Calculated properties

Compound	Symmetry	Theory	V/N [Å³ per atom]
MnRuLaSi$_2$	I$\bar{4}$m2, tetragonal	GGA-PBEsol	17